Calculated properties

With r2SCAN ΔSCF on r2SCAN+rVV10 geometries, we obtain for a C atom (in CH3O; bonded to 3 H and O) of reacted MeOH (split into CH3O (on Al) and H (on O)) on bare a-Al2O3 (surface coverage 0.90 nm⁻²) (remark: not checked against measurements; one small patch, and a learned potential made the glass; other products may be lower) a core-level C 1s binding-energy shift (relative to C bonded to 3 H and O in gaseous MeOH) of -0.74 eV, an initial-state part of the C 1s shift (relative to C bonded to 3 H and O in gaseous MeOH) of 0.32 eV and a final-state (screening) part of the C 1s shift (relative to C bonded to 3 H and O in gaseous MeOH) of -1.06 eV.
Calculations on a Nb-on-B substitution in zinc blende boron arsenide with DD-RSH-CAM (remark: a charge may not be stable) yield a lowest stable charge of -2 e.
Calculations on the etch step (*N)Si(OH)3 + H2O(g) → *NH + Si(OH)4(g) (H2O breaking the last Si-N back bond, with a neighbouring group of the surface as the proton's relay; once the site has reacted with 2 H2O) on amorphous Si3N4 surface terminated with 4.3 NH2 and 4.3 NH per nm² (Si site with initial Si-O bond lengths of 1.62, 1.64 and 1.64 Å and Si-N of 1.75 Å, cleavage of the 1.75 Å bond, 1.16 nm² surface cell) with r2SCAN+rVV10 (remark: its edge-sharing tetrahedra may be unusually reactive; one patch of a glass that a learned potential made; one site of one small amorphous model; the surface is metastable, as it has a lower form) yield a length of the new N-H bond in the product (shorter of two) of 1.01 Å and a length of the new N-H bond in the product (longer of two) of 1.02 Å.
Calculations on the removal of one surface atom as NH3(g) on GaN(10-10), with one F on each top Ga and one H on each top N, after adsorbing 4.1 HF per nm² (0.99 nm² cell) with HSE06//r2SCAN+rVV10 (remark: not checked against measurements; a rebuilt layer, which a real surface needn't reach; an upper bound) yield a removal energy (at the easiest site found, with any ligands taken from the surface) of 3.35 eV.
Calculations on a La-on-C substitution in 4H-silicon carbide (4H, La displaced from the h C lattice site, +2 charge state, 1 unpaired electron, no free-carrier scattering, defect density 1×10²⁰ /cm³, directional average) with PBEsol (partly with r2SCAN force constants) + T-matrix and Boltzmann transport (remark: the same calculation in r2SCAN missed its lab check on dopants that give free carriers; the defect's scattering is probably a little low; leaves out scattering by the defect's spin or reorientation; from a small supercell, whose images affect the defect strongly; sensitive to a small gap between the defect's levels) yield a lattice thermal conductivity at 200 K of 130 W/(m K), a lattice thermal conductivity at 400 K of 79.5 W/(m K) and a lattice thermal conductivity at 600 K of 61.5 W/(m K).
With PBEsol, we obtain for a single W adatom at a B step (with a triangular microfacet) of Al(111) (remark: the same calculation in r2SCAN+rVV10 missed its lab check on barriers; the adatom is metastable, as it's lower once it enters or rearranges the surface; it may sink or react before it hops; the adatom is partly embedded, or the surface buckles under it) a hopping barrier along the step's foot of 0.346 eV.
With HSE06-D3(BJ), we obtain for the band of the bend of SeH bonded to Hf (mixed with the torsion of OH bonded to Si; one mode per cell) at the reacting site after the step O-HfCl3* + H2Se → O-HfCl2(SeH)* + HCl (earlier: HfCl4 binds at O-H and loses Cl as HCl) on α-cristobalite SiO2(101) surface with 4.9 single silanol groups per nm² (supercell cross-section 1.6 nm²) (remark: not checked against measurements; the product may have lower forms; less sure, as it couples to atoms that were held) an infrared intensity (per cell, field normal to the surface) of 0.9 km/mol.
Calculations on a C dangling bond (backed by three Si) with added SH near the interface of Al2O3 on 4H-SiC(0001) (1.1 Å into the 4H-SiC from interface 2, the C face, (000-1), of 4H-SiC against Al2O3) with TASK (remark: one site in one model; a lower structure may be missing; the passivant doesn't stay bonded at the defect; the defect moves or rebonds away from this site; its depth differs with its charge; the same calculation in HSE06 missed its lab check) yield a transition level above valence band of 4H-SiC (-1/-2) of 2.44 eV.
With binary-encounter-Bethe (BEB) theory on Hartree-Fock orbitals with an ωB97M-V threshold, we obtain for gaseous Hf(SiCl3)(NMe2)3 (name: tris(dimethylamido)(trichlorosilyl)hafnium) (remark: not checked against measurements) a peak total electron-impact ionization cross section of 38.8 Å² and an electron energy at the peak of the ionization cross section of 74 eV.
With r2SCAN-D4//ωB97X-D3(BJ), we obtain for the reactant complex of the gas-phase ligand exchange WOF4 + SiH2Cl2 → WH(O)F3 + SiHCl2F (singlet) (remark: not checked against measurements) an enthalpy at 298 K relative to the separated reactants of -27.0 kJ/mol.
With r2SCAN, we obtain for P on Si's site with added H near the SiO2/Si(001) interface, model 3 (located in Si, interface 1 at a distance of 3.4 Å) (remark: one site in one model; a metastable level in HSE06; the same calculation in HSE06 missed its lab check) a transition level above valence band of Si (+2/+1) of 0.18 eV.
With ωB97M-V//ωB97X-D3(BJ), we obtain for the gas-phase reaction SiCl(CH3)3 + CH3SH → Si(CH3)3(SCH3) + HCl a Eckart tunneling factor at the highest transition state (100 °C) of 1, a Eckart tunneling factor at the highest transition state (200 °C) of 1, a Eckart tunneling factor at the highest transition state (300 °C) of 1 and a Eckart tunneling factor at the highest transition state (400 °C) of 1.
Calculations on gaseous Se(NEtMe)(OH) (name: (ethylmethylamido)(hydroxo)selenium) with G0W0@ωB97X-D3(BJ)//ωB97X-D3(BJ) yield a binding energy of occupied level 7 (counted from the highest, with levels of like energy grouped) of 13.4 eV, a binding energy of occupied level 8 (counted from the highest, with levels of like energy grouped) of 14.1 eV, a binding energy of occupied level 9 (counted from the highest, with levels of like energy grouped) of 14.3 eV, a binding energy of occupied level 10 (counted from the highest, with levels of like energy grouped) of 15.3 eV, a binding energy of occupied level 11 (counted from the highest, with levels of like energy grouped) of 15.7 eV and a binding energy of occupied level 12 (counted from the highest, with levels of like energy grouped) of 16.2 eV.
With rev-vdW-DF2, we obtain for H in place of one W atom 4.6 Å below the W(100) surface (H sits at the side of the vacancy, whose formation is included) a height of H above the clean surface's top atoms of -4.63 Å, a displacement of H from the lattice site of 1.28 Å, a distance from H to the nearest W of 1.90 Å, a Bader charge of H of -0.35 e and a largest displacement of a host atom of 0.06 Å.
Calculations on the fourth transition state in the aqueous cleavage of the Si-O bond of Si(OSiH3)F2-OSiH3 (a cluster model of SiO2) by acid hydrolysis with H3O⁺ (6 further explicit waters, etchant at 1 mol/L, associative path; at this point: Si-O breaks) with ωB97M-V/SMD//B3LYP-D4 yield a Si-O Wiberg bond order (bond to the leaving group) of 0.20, an intrinsic atomic orbital charge on the central Si of 2.01 e and an intrinsic atomic orbital charge on the leaving O of -0.87 e.
With ωB97X-D3(BJ), we obtain for the pre-reactive complex in the gas-phase reaction of Ta(CH3)3Cl2 with CH3C(O)OH forming Ta(CH3C(O)O)(CH3)2Cl2 and CH4 (singlet spin state) a H-C distance (bond that the reaction forms) of 3.43 Å and a H-C Mayer bond order (bond that the reaction forms) of 0.00.